* cuprostibite (Cu2Sb): RPBE lattice parameter a 4.0793 angstrom, lattice constant c 6.2101 angstrom; vs measured: a = 4, c = 6.103 Å (C38 type, tetragonal, X-ray diffraction)
* polar orthorhombic (Pca21) HfO2 with Lu on 3.12% of the cation sites and Ta on 3.12% of the cation sites, stress-free, one quasi-random Hf30LuTaO64 cell: r²SCAN (remark: not checked against measurements) lattice parameter a 5.250 angstrom, lattice constant b 5.032 angstrom, c 5.062 angstrom
* titanium-doped HfO2 in the polar Pca2_1 phase, Ti on 12.5% of cation sites, film orientation (001), -2% biaxial strain, Hf28Ti4O64 simulation cell, one quasi-random structure: PBEsol (remark: not checked against measurements) lattice parameter a 5.104 angstrom, lattice constant b 4.878 angstrom, c 5.079 angstrom
* wurtzite AlN co-doped with Be (12.5% of cation sites) and Sn (12.5% of cation sites), no applied stress, one SQS realization with cell contents Al36Be6Sn6N48: LDA (remark: not checked against measurements) lattice parameter a 3.107 angstrom, c 4.973 angstrom
* h-BN-like AlN with 18.8% Ge and 6.25% compensating vacancies on the cation sublattice, constrained to be planar, no applied stress, one SQS realization with cell contents Al36Ge9N48: PBEsol (remark: not checked against measurements) lattice parameter a 3.294 angstrom, c 4.230 angstrom
* HfO2:(La,Ta) in the polar Pca2₁ phase, on 6.25% and 6.25% of cation sites respectively, no applied stress, one SQS realization with cell contents Hf28La2Ta2O64: PBEsol (remark: not checked against measurements) lattice parameter a 5.251 angstrom, lattice constant b 5.057 angstrom, c 5.077 angstrom
* polar orthorhombic Hf0.5Zr0.5O2 doped with 3.12% Ca (cation-site basis) with both compensating (1.56%) and uncompensated (3.12%) vacancies on the O sites, no applied stress, one SQS realization with cell contents Zr16Hf15CaO61: PBEsol (remark: not checked against measurements) lattice parameter a 5.219 angstrom, lattice constant b 5.038 angstrom, c 5.070 angstrom
* L12 PdCu3: RPBE lattice parameter a 3.761 angstrom; vs measured: a = 3.65 Å (L1_2)
* titanium-doped ZrO2 in the polar Pca2_1 phase, Ti on 18.8% of cation sites, no applied stress, one SQS realization with cell contents Zr26Ti6O64: HSE06 (remark: not checked against measurements) lattice parameter a 5.328 angstrom, lattice constant b 4.994 angstrom, c 5.053 angstrom
* Gd-substituted AlN in the layered hexagonal phase, kept flat, with Gd at 16.7% cation-site occupancy, film constrained in plane to the (0001) net of the wurtzite phase, equibiaxial strain -1%, alloy modeled by one Al40Gd8N48 SQS: LDA (remark: not checked against measurements) lattice parameter a 3.176 angstrom, c 4.752 angstrom
* perovskite cell of 8 BaTiO3 units with 1 of its barium atoms replaced by calcium, stress-free, space group Cm, pseudocubic axes a ≤ b ≤ c: PBEsol (remark: not checked against measurements; functionals give different space groups) lattice parameter a 3.955 angstrom, lattice parameter b 3.955 angstrom, lattice constant c 4.013 angstrom, volume per formula unit 62.77 Å3, average bond angle at the anions bridging octahedra 172.2 °, maximum angular distortion of the unit cell from 90° 0.2 °
* layered hexagonal (held flat) AlN with Y on 25% of the cation sites, stress-free, one quasi-random Al36Y12N48 cell: r2SCAN+rVV10 (remark: not checked against measurements) lattice parameter a 3.455 angstrom, c 4.466 angstrom
* wurtzite Al0.75Sc0.25N co-doped with Ca (4.17% of cation sites) and Hf (4.17% of cation sites), no applied stress, one SQS realization with cell contents Al32Sc12Hf2Ca2N48: PBEsol (remark: not checked against measurements) lattice parameter a 3.277 angstrom, c 5.006 angstrom
* Ga-substituted rutile TiO2 (8-f.u. supercell, 2 Ga_Ti, 1 oxygen vacancy), most energetically favorable configuration examined, (101) film epitaxially constrained to the MoO2 lattice, symmetry P1, ideal rutile parent-cell axes: r2SCAN+rVV10 (remark: not checked against measurements; for one orientation of the dopants) lattice parameter a 4.610 angstrom, lattice parameter b 4.849 angstrom, lattice constant c 2.941 angstrom, volume per formula unit 32.81 Å3, maximum angular distortion of the unit cell from 90° 2.6 °
* lanthanum-doped Hf0.5Zr0.5O2 in the polar Pca2_1 phase, La on 6.25% of cation sites with compensating V_O on 1.56% of O sites, film orientation (111), -1% biaxial strain, Hf15Zr15La2O63 simulation cell, one quasi-random structure: LDA (remark: not checked against measurements) lattice parameter a 5.198 angstrom, lattice constant b 5.006 angstrom, c 5.052 angstrom
* cubic zinc-blende AlN with 16.7% of the cations substituted by Ca and 16.7% by Zr, no applied stress, one SQS realization with cell contents Al32Ca8Zr8N48: r2SCAN+rVV10 (remark: not checked against measurements) lattice parameter a 4.605 angstrom
* perovskite CaZrO3, stress-free, space group Pnma, pseudocubic axes a ≤ b ≤ c: LDA (remark: this method missed its lab check) lattice parameter a 3.948 angstrom, lattice parameter b 3.959 angstrom, lattice constant c 3.959 angstrom, volume per formula unit 61.83 Å3
* wurtzite GaN co-doped with Mg (25% of cation sites) and Mo (8.33% of cation sites), no applied stress, one SQS realization with cell contents Ga32Mg12Mo4N48: PBEsol (remark: not checked against measurements) lattice parameter a 3.255 angstrom, c 5.221 angstrom
* Lu-substituted GaN in the layered hexagonal phase, kept flat, with Lu at 41.7% cation-site occupancy, no applied stress, one SQS realization with cell contents Ga28Lu20N48: PBEsol (remark: not checked against measurements) lattice parameter a 3.574 angstrom, c 4.656 angstrom
* Yb-substituted GaN in the layered hexagonal phase, kept flat, with Yb at 25% cation-site occupancy, no applied stress, one SQS realization with cell contents Ga36Yb12N48: PBEsol (remark: not checked against measurements) lattice parameter a 3.469 angstrom, c 4.692 angstrom
* perovskite SrTiO3/CaTiO3 (111) superlattice, cation planes per layer: 2/2, stress: 0, space group: P-1, axes: pseudocubic, a ≤ b ≤ c: LDA (remark: not checked against measurements) lattice parameter a 3.805 angstrom, lattice parameter b 3.816 angstrom, lattice constant c 3.817 angstrom, volume per formula unit 55.43 Å3, average bond angle at the anions bridging octahedra 160.2 °, maximum angular distortion of the unit cell from 90° 0.3 °
* polar orthorhombic (Pca21) Hf0.5Zr0.5O2 with La on 6.25% of the cation sites, compensating vacancies on 1.56% of the O sites and uncompensated vacancies on 1.56% of the O sites, stress-free, one quasi-random Hf15Zr15La2O62 cell: LDA (remark: not checked against measurements) lattice parameter a 5.219 angstrom, lattice constant b 5.014 angstrom, c 5.051 angstrom
* hexagonal wurtzite AlN with a cation-site Mg fraction of 8.33% and an anion-site O fraction of 8.33%, no applied stress, one SQS realization with cell contents Al44Mg4N44O4: r²SCAN (remark: not checked against measurements) lattice parameter a 3.123 angstrom, c 4.988 angstrom
* In-doped wurtzite AlN with In on 8.33% of cation sites, film orientation (0001), +3% biaxial strain, Al44In4N48 simulation cell, one quasi-random structure: r2SCAN+rVV10 (remark: not checked against measurements) lattice parameter a 3.232 angstrom, c 4.942 angstrom